Simulation summary

Calculations on ordered TiGe0.5Si1.5 (space group Aem2, #39) (fixed W2GeSi3 cell) with PBE yield a computed band gap of 0.0 eV.
Calculations on Ga2S2Se (space group P-3m1) (on the lattice of Al2S2Se) with HSE06 yield a computed band gap of 0.0 eV.
With HSE06, we obtain for MgS (space group P63mc, #186) a computed band gap of 4.6 eV.
With LDA, we obtain for As2O5 (space group Fdd2, #43) (+2.4% equibiaxial strain in (100), other strain components zero) a computed band gap of 2.5 eV.
With PBE, we obtain for Pt3NiGeSi3 (space group Pm) (+1.5% shear strain between [001] and [010]) a computed band gap of 0.0 eV.
Calculations on Na2HCl (space group R-3m) (+3% biaxial strain in the (0001) plane) with PBEsol yield a computed band gap of 3.8 eV.
With r²SCAN, we obtain for Mo2Pd3 (space group Cmcm) a computed band gap of 0.0 eV.
Calculations on GeSi5N8 (space group I-4) (+1.6% biaxial strain in the (001) plane, other dimensions held) with HSE06@PBE yield a computed band gap of 4.8 eV.
Calculations on antiperovskite Sm3InN with PBE yield a computed band gap of 0.0 eV.
With HSE06, we obtain for CuAu-I ordered In0.5Ga0.5As a computed band gap of 0.4 eV. When In0.5Ga0.5As (alloy, F-43m) is measured, the band gap is 0.75 eV.
With GLLB-SC, we obtain for BaAl2ZrO6 (space group R32, #155) (at 2 GPa) a computed band gap of 5.6 eV.
With PBE0@PBE, we obtain for Mg2Zn2SeTe3 (space group Pmm2, #25) (+3.6% shear deformation between [001] and [010]) a computed band gap of 2.7 eV.
Calculations on BiAl3O6 (space group R3) with PBE0@PBE yield a computed band gap of 4.6 eV.
With GW (G0W0@PBEsol), we obtain for WMoSe2Te2 (space group P3m1, #156) (+2.25% equibiaxial strain in (0001), other strain components zero) a computed band gap of 0.9 eV.
Calculations on Na2FeO4 (space group Cmcm, #63) with PBE yield a computed band gap of 0.6 eV.
With r²SCAN, we obtain for BaTiGa4 (space group P6/mmm, #191) a computed band gap of 0.0 eV.
With PBE0@PBE, we obtain for cubic AlLaO3 (uniaxially strained by +1% along [110]) a computed band gap of 5.7 eV. In the lab, unstrained AlLaO3 (perovskite) shows a band gap of 5.6 eV (d-state bandgap).
Calculations on rock salt BiSe with PBE+D4 yield a computed band gap of 0.0 eV.
Calculations on ZrSnS3Se (space group P3m1) (+1.5% uniaxial strain along [1-100]) with vdW-DF yield a computed band gap of 0.5 eV.
With r2SCAN+D3(BJ), we obtain for CdSnO2 (space group P4mm) a computed band gap of 0.7 eV.
Calculations on SnGe3SSe3 (space group Pm, #6) (uniaxially strained by +1.5% along [001]) with rev-vdW-DF2 yield a computed band gap of 0.5 eV.
With mBJ, we obtain for MgZnTe2 (space group P-4m2) (+1% biaxial strain in the (001) plane) a computed band gap of 2.6 eV.
Calculations on NaAuO (space group Cmme) (on the lattice of InAuO) with SCAN yield a computed band gap of 2.1 eV.
With HSE06, we obtain for Al4P3N (space group P-43m) a computed band gap of 1.3 eV.
With GW (G0W0@PBEsol), we obtain for ordered Si0.5Ge0.5 (space group Pmma, #51) a computed band gap of 0.8 eV. As measured, Si0.5Ge0.5 (alloy, amorphous) has an optical gap of 1.45 eV (film, hydrogenated a-Si,Ge:H, about 50 at.% Ge, glow discharge, Tauc plot).
With RPBE, we obtain for HfSi5N8 (space group I-4) a computed band gap of 3.5 eV.
Calculations on W3Ag (space group P2/m, #10) (+1% (010) biaxial strain) with PBE yield a computed band gap of 0.0 eV.
With HSE06@PBE, we obtain for YBiSbO4Br (space group I4/mmm, #139) (+1.5% equibiaxial strain in (001), other strain components zero) a computed band gap of 1.7 eV.
Calculations on ordered Mg0.625Cd0.375S (space group P222, #16) with HSE06@PBE yield a computed band gap of 3.4 eV.
With PBE, we obtain for spinel ZnIn2O4 (space group Fd-3m) (+1% uniaxial strain along [111]) a computed band gap of 1.1 eV.
With PBE0, we obtain for ordered Sn0.5Ge0.25Si0.25 (space group P-4m2, #115) (uniaxially strained by +1% along [110]) a computed band gap of 1.2 eV.
With PBEsol, we obtain for Hf2SnSiO8 (space group I-4m2, #119) (+4.5% equibiaxial strain in (100), other strain components zero) a computed band gap of 2.6 eV.